Calculated properties

parawollastonite (CaSiO3) in P21/c, La on Ca's site, site 4e at 0.26 0.12 0.6 | r2SCAN with HSE06 band edges (remark: further charges may be stable) | unpaired electrons (charge +1) 0.00 | unpaired electrons (charge 0) 1
Mo<sub>3</sub>B<sub>2</sub> (molybdenum boride) in P4/mbm, V<sub>B</sub> (q = 0), under boron-rich conditions | r2SCAN meta-GGA | defect formation energy 1.51 eV
Zn<sub>2</sub>P<sub>2</sub>S<sub>6</sub> in C2/m, (001) surface, terminated by 3 S, with P beneath | r2SCAN+rVV10 | surface energy 0.14 J/m²
W<sub>2</sub>C (tungsten carbide) in Pnnm, (101) surface, W-terminated, with C beneath | r2SCAN meta-GGA | surface energy 2.46 J/m²
Tl<sub>2</sub>HfI<sub>5</sub>Cl in I4mm | r2SCAN+rVV10 | nearest neighbours (Hf–Cl) 2.39 Å | nearest neighbours (Hf–I) 2.80 Å | nearest neighbours (Tl–I) 3.69 Å
Mn<sub>2</sub>Nb<sub>2</sub>O<sub>7</sub> (manganese niobium oxide) in C2/m, (010) surface, Mn-terminated, with 2 O beneath | r2SCAN+U | tensile surface stress averaged over directions 0.8 N/m
C<sub>14</sub>H<sub>14</sub>MnN<sub>2</sub>O<sub>5</sub>S<sub>2</sub> in C2/c, (001) surface, terminated by H (out of CHS), with half a layer of H, CS (out of CHS), H, C, 2 C, O, CH, C, HO, C, N, H, H, MnO, H, H, N, C, HO, C, CH, O, 2 C, C, H and CHS beneath, from the bulk band edges | r2SCAN+rVV10 | ionization potential 4.01 eV
K<sub>2</sub>GeSe<sub>3</sub> in P-1, Al<sub>Ge</sub> | r2SCAN+rVV10 with HSE06 band edges (remark: further charges may be stable) | transition level above valence band (0/-1) 1.22 eV | transition level below conduction band (0/-1) 1.44 eV
Er<sub>2</sub>HfS<sub>5</sub> (erbium hafnium sulfide) in Pnma, Co<sub>Hf</sub> | r2SCAN with HSE06 band edges | unpaired electrons (charge 0) 1 | unpaired electrons (charge -1) 0.00 | unpaired electrons (charge -2) 3
Zr-Cu-Ag compound ZrCu<sub>4</sub>Ag in F-43m, dilute Si impurity | r2SCAN meta-GGA (remark: it replaces Cu) | heat of solution at saturation 0.32 eV | change of volume 0.3 Å³ per solute atom
Ba4Ta2O9 in P63/m, Mo on Ta's site | r2SCAN with HSE06 band edges | zero phonon line (hole capture at charge 0) 3.49 eV | relaxation energy (hole capture at charge 0) 0.99 eV | mean phonon energy (hole capture at charge 0) 70 meV | lower bound on the Huang Rhys factor (hole capture at charge 0) 14.1 | classical barrier to nonradiative capture (hole capture at charge 0) 1.58 eV | emission peak if radiative (hole capture at charge 0) 2.50 eV
CuSnIrS4 in Imma, (100) surface, ending in Sn over S, from the bulk band edges | r2SCAN meta-GGA | electron affinity 3.77 eV
BaAgAs in P63/mmc, Ag and As on each other's sites, charge: 0 | r2SCAN+rVV10 | energy to exchange two nearby atoms 2.19 eV
Ag<sub>2</sub>ZnSiO<sub>4</sub> in I-4, V<sub>Zn</sub> (q = 0), under zinc-rich conditions | r2SCAN meta-GGA | defect formation energy 5.22 eV
ordered LiTa<sub>0.5</sub>Nb<sub>0.5</sub>O<sub>3</sub> in P4mm, V<sub>O</sub>, site 1a: 0 0 0.71 | HSE06 hybrid DFT (remark: further charges may be stable; The perfect crystal gains by a distortion that a defect or a carrier set off in another calculation, so it is probably unstable at 0 K, and these numbers are for the undistorted form) | transition level above valence band (+2/+1) 3.50 eV | transition level below conduction band (+2/+1) 0.04 eV | transition level above valence band (+1/0) 3.54 eV | transition level below conduction band (+1/0) 0.00 eV
Y<sub>2</sub>(CO<sub>3</sub>)<sub>3</sub> in I2<sub>1</sub>3, Y<sub>i</sub>, under the most favorable growth conditions for the defect | r2SCAN with HSE06 band edges (remark: further charges may be stable) | formation energy with Fermi level in mid gap 4.27 eV
ZnInAsTe in R3m, V<sub>Te</sub> | r2SCAN+rVV10 with HSE06 band edges (remark: further charges may be stable) | transition level above valence band (+2/0) 0.59 eV | transition level below conduction band (+2/0) 0.42 eV
MAX-phase Zr<sub>2</sub>InN, dilute Ag impurity | r2SCAN meta-GGA (remark: it replaces In) | heat of solution at saturation 0.35 eV | change of volume -0.9 Å³ per solute atom
alpha-Li<sub>2</sub>O, Na<sub>Li</sub>, under the most favorable growth conditions for the defect | r2SCAN with HSE06 band edges | formation energy with Fermi level in mid gap 0.86 eV
PbTe<sub>2</sub> (lead telluride) in Pa-3, V<sub>Pb</sub> (q = 0), under lead-rich conditions | r2SCAN+rVV10 | defect formation energy 0.48 eV
rutile GeO2 in P42/mnm, (210) surface, ending in O over O, Ge and O, from the bulk band edges | HSE06 hybrid DFT | electron affinity 5.97 eV
BiScO<sub>3</sub> (bismuth scandium oxide) in C2/c, V<sub>O</sub> (q = 0), 8f position, fractional coordinates 0.15, 0.03, 0.83, oxygen-rich environment | r2SCAN meta-GGA | defect formation energy 4.60 eV
Mg-Pd-Cu compound Mg<sub>2</sub>Pd<sub>3</sub>Cu in P-3m1, (10-10) surface, MgPd-terminated, with PdCu beneath | r2SCAN meta-GGA | outer atoms move out from slab middle (Mg) 0.03 Å | outer atoms move out from slab middle (Pd) -0.21 Å
SrAgBiSe<sub>3</sub> (strontium silver bismuth selenide) in P2<sub>1</sub>/m, (10-1) surface, Sr-terminated, with Se beneath | r2SCAN+rVV10 | surface energy 0.60 J/m²
TlCd(NO<sub>2</sub>)<sub>3</sub> in R3, V<sub>O</sub>, site multiplicity 9, Wyckoff letter b, coordinates 0.11, 0.38, 0.43 | r2SCAN with HSE06 band edges | transition level above valence band (+2/+1) 0.11 eV | transition level below conduction band (+2/+1) 3.75 eV | transition level above valence band (+1/0) 1.68 eV | transition level below conduction band (+1/0) 2.17 eV | transition level above valence band (0/-1) 3.21 eV | transition level below conduction band (0/-1) 0.64 eV
Y<sub>9</sub>Al<sub>3</sub>O<sub>2</sub> (yttrium aluminum oxide) in P-3m1, (10-11) surface, Y<sub>3</sub>Al<sub>3</sub>-terminated, with Y<sub>6</sub>O<sub>2</sub> beneath | r2SCAN meta-GGA | work function 2.78 eV
rock-salt CdO, Cl<sub>O</sub> | HSE06 hybrid DFT | transition level above valence band (+1/0) 0.90 eV | transition level below conduction band (+1/0) 0.00 eV
Ca<sub>x</sub>Tm<sub>1−x</sub>Ni<sub>2</sub>Ge<sub>2</sub> (x = 0.5) in I4/mmm, random substitutional alloy | r2SCAN meta-GGA | mixing energy 4.4 meV/atom | interaction parameter 0.088 eV per shared site | density 7.66 g/cm³ | volume above Vegard's law -0.1 %
Ba<sub>2</sub>GeO<sub>4</sub> in P2<sub>1</sub>/c, (011) surface, terminated by 2 O, with Ba beneath | r2SCAN meta-GGA | surface energy 0.75 J/m²
Ge<sub>3</sub>O<sub>4</sub> in P4<sub>2</sub>/mbc, V<sub>O</sub>, 8g position, fractional coordinates 0.33, 0.83, 0.25, growth environment where the defect forms most readily | r2SCAN with HSE06 band edges (remark: further charges may be stable) | formation energy with Fermi level in mid gap 1.75 eV
Ba<sub>4</sub>Zr<sub>3</sub>O<sub>10</sub> (barium zirconium oxide) in I4/mmm, V<sub>O</sub> (q = 0), Wyckoff position 4e at (0, 0, 0.21), O-rich limit | r2SCAN meta-GGA | defect formation energy 6.66 eV
Ag2MgSnS4 in I-4, Ag vacancy, site 2c at 0 0.5 0.25 | DD-RSH-CAM (remark: further charges may be stable) | transition level above valence band (+1/-1) 0.55 eV | transition level below conduction band (+1/-1) 2.00 eV